First-principles data

Task: estimate the DFT-HSE06 result for B-doped wurtzite AlN with B on 8.33% of cation sites, filling adjacent (0001) planes one after another (no external stress, supercell composition Al<sub>44</sub>B<sub>4</sub>N<sub>48</sub>) (remark: the same calculation in r2SCAN+rVV10 missed its lab check).
Answer: optical permittivity perpendicular to c 4.21 and optical permittivity along c 4.36

Q: What does DFT-r2SCAN give for a S–vacancy defect pair (S<sub>O</sub>–Vac<sub>O</sub>) in m-O<sub>2</sub>Zr (in the energetically most favorable arrangement on its migration route) (remark: a rival form or path lies close; not checked against measurements)?
A: The relaxation volume (charge +2, Fermi level at the valence band top) is 9.4 Å³ and the relaxation volume (charge +2, Fermi level at the conduction band bottom) is 9.7 Å³.

Q: What does rev-vdW-DF2//r2SCAN+rVV10 give for the reaction [C4H7O]* + Ru(PhEt)(Et-chd) → [C4H7O]Ru(PhEt)* + Et-chd (Ru(PhEt)(Et-chd) = (1-ethyl-1,4-cyclohexadiene)(ethylbenzene)ruthenium) at a full inhibitor layer of butanal (bound by butanal → C4H7O* + ½ H2; 3.8 per nm²), less one molecule per cell, on bare ruthenium(0001) (surface cell area 1.57 nm²) (remark: not checked against measurements; a spectator ligand has slipped on or left its metal)?
A: The reaction energy (from the separated reactants to the separated products) is 0.06 eV.

Task: estimate the ωB97M-V/SMD//B3LYP-D4 result for the aqueous cleavage of the Si-N bond of Si(NHSiH3)(OSiH3)(OH)-NHSiH3 (a cluster model of silicon oxynitride) by HF2⁻ (3 further explicit waters, etchant at 1 mol/L, associative path) (remark: this method missed its lab check; the change with temperature is unreliable; ωB97M-V's Si-N barriers are far below those from measured etch rates).
Answer: Gibbs energy barrier at 80 °C (largest rise from the reactants or any minimum reached first) 54.1 kJ/mol and log10 of the Eyring rate per bond in s⁻¹ (80 °C, 1 mol/L of etchant) 4.9

Task: estimate the PBE0-D3(BJ) result for the gas-phase reaction AlH2(OH) → AlH + H2O (remark: not checked against measurements).
Answer: reaction enthalpy at 298 K 249.7 kJ/mol and reaction entropy at 298 K and 1 bar 124 J/(mol K)

Task: estimate the B3LYP-D4/C-PCM with 12 explicit outer waters result for InCl(OH)(H<sub>2</sub>O)<sub>4</sub>⁺ (aq) (octahedral, spin multiplicity 1).
Answer: mean bond length from In to Cl 2.472 Å, mean bond length from In to hydroxide 2.114 Å, mean bond length from In to water 2.255 Å, number of hydrogen bonds donated to the outer waters 9 and number of hydrogen bonds accepted from the outer waters 5

Task: estimate the a mean-field microkinetic model on r2SCAN+rVV10//rev-vdW-DF2 (worse than guessing on published processes) result for IrAl thermal ALD on Al/Ir-terminated IrAl(110) using sequential IrH(PF<sub>3</sub>)<sub>4</sub>, Al(N(CH<sub>3</sub>)<sub>2</sub>)3 and H<sub>2</sub> pulses (doses: 10 Pa for 2 s then 100 Pa for 10 s then 100 Pa for 10 s, with 5 s purges) (remark: this model missed its lab check; growth from the precursor alone may be false; no growth of IrAl, with solid AlF3 favoured; that may be false, as this functional puts deposition too far uphill; not yet steady).
Answer: net Al growth per cycle (300 °C) 0.026 atoms/nm², net Ir growth per cycle (300 °C) 0.00 atoms/nm², net Al growth per cycle (400 °C) 0.00 atoms/nm² and net Ir growth per cycle (400 °C) 0.00 atoms/nm²

Q: What does PBEsol on r2SCAN geometries give for Ti migration by the vacancy mechanism in WSi2 (space group I4/mmm) (on W's site, paired with a vacancy of W) (remark: the same calculation in r2SCAN missed its lab check; may not be converged with the cell's size; an upper bound)?
A: The activation energy of diffusion at a fixed vacancy concentration is 6.72 eV.

Q: What does r2SCAN+rVV10 give for monoclinic (P21/c) HfO2 with P on 12.5% of the cation sites and compensating vacancies on 3.12% of the cation sites (stress-free, one quasi-random Hf27P4O64 cell) (remark: not checked against measurements)?
A: The mean optical permittivity is 4.26.

Task: estimate the RPBE result for atomic nitrogen on the bare RuO<sub>2</sub>(110) surface (coverage 0.85 per nm², reacted: NO (with O from the surface, on Ru)) (remark: the same calculation in r2SCAN+rVV10 missed its lab check; the slab's magnetism is unchecked; other products may be lower).
Answer: reactive adsorption energy from the gas (negative if exothermic) -4.35 eV

Task: estimate the HSE06//r2SCAN+rVV10 result for bare bixbyite Y2O3(111) (remark: a thin slab's edges, which may be those of its other face).
Answer: valence band maximum relative to the vacuum level -6.37 eV and conduction band minimum relative to the vacuum level -1.99 eV

Q: What does HISS give for an O dangling bond (backed by one Si) near the interface of SiO2 on the polar faces of 4H-SiC (3.3 Å into the amorphous SiO2 from interface 1, the Si face, (0001), of 4H-SiC against SiO2, total charge 0, reaction: O-H → bare O + H in a nearby bond) (remark: one path at one site in one model; the bonds that change differ from those named; not checked against measurements)?
A: The forward barrier is 3.06 eV, the reverse barrier is 1.14 eV and the reaction energy (final less initial state) is 1.92 eV.

Task: estimate the RPBE//rev-vdW-DF2 result for CH<sub>3</sub>CH<sub>2</sub>CH<sub>3</sub>* on W(110) (remark: the same calculation in rev-vdW-DF2 missed its lab check).
Answer: adsorption energy (negative if bound) 0.24 eV and formation energy (against CH4(g) and H2(g)) 1.84 eV

Q: What does DFT-r2SCAN give for an ordered alloy with silicon at a site fraction x = 1/8 on the nitrogen sublattice of AlN (space group P6<sub>3</sub>mc) (wurtzite, charge-neutral Al<sub>8</sub>N<sub>7</sub>Si supercell, space group P3m1, (10-10)[-12-10] shear, other stress components relaxed)?
A: The volume change (at 1.4% shear strain) is 0.0 %, the volume change (at 3.5% shear strain) is -0.1 %, the volume change (at 7% shear strain) is -0.2 %, the volume change (at 10.5% shear strain) is -0.4 %, the volume change (at 14% shear strain) is -0.8 % and the volume change (at 17.5% shear strain) is -1.3 %.

Q: What does scalar-relativistic r2SCAN give for a single gas-phase pair of neutral Sc and Ru atoms (lowest electronic state found, positive when Ru carries the partial positive charge)?
A: The dipole moment (0.25 Å apart) is 1.95 D, the dipole moment (0.3 Å apart) is 1.20 D, the dipole moment (0.35 Å apart) is -0.92 D, the dipole moment (0.4 Å apart) is -1.78 D, the dipole moment (0.45 Å apart) is -4.10 D and the dipole moment (0.5 Å apart) is -4.82 D.

Q: What does LAK on r2SCAN geometries give for an In atom (bonded to 5 O at 2.10 to 2.23 Å) in amorphous In-Ga-Zn-O (In:Ga:Zn = 4:1:1) (defect-free, melt-quenched sample 3) (remark: such values missed their lab check, which had only other elements; a learned potential made the glass)?
A: The quadrupole coupling C_Q of ¹¹⁵In is 289 MHz.